crystal	space group	case	method	remark	principal ⁶⁹Ga hyperfine value (smallest in size) [MHz]	principal ⁶⁹Ga hyperfine value (middle in size) [MHz]	principal ⁶⁹Ga hyperfine value (largest in size) [MHz]
beta-Ga2O3	C2/m	Re on Ga's site, charge +1, spin 3/2, on the Ga site with 6 O at a mean 2.00 Å, about Cs symmetry, nucleus: Ga with 6 O at 1.91 to 2.13 Å, 3.11 Å from the atom with the most spin, mean of 2 alike	HSE06	the isotropic part lacks core polarization	46.7	46.8	50.6
hexagonal GaN	-	Ga-site Ru (RuGa), charge +2, spin 1/2, about Cs symmetry, nucleus: Ga with 4 N at 1.92 to 2.05 Å, 3.24 Å from the atom with the most spin, mean of 2 alike	HSE06	the isotropic part lacks core polarization	22.6	23.1	43.3